Computed values

| formula | case | functional | shortest bond length from In to the ligand's O on N [Å] | longest bond length from In to the ligand's O on N [Å] | min. In–water bond length [Å] | largest In–O_w bond distance [Å] |
|---|---|---|---|---|---|---|
| [In(NH2OH)2(H2O)4]3+ cation in aqueous media | octahedral, singlet, ligand bound by 2 O on N, protonated at amine N ×2; ligand, in any protonation state: hydroxylamine | B3LYP-D4/C-PCM with no outer waters | 2.132 | 2.155 | 2.208 | 2.253 |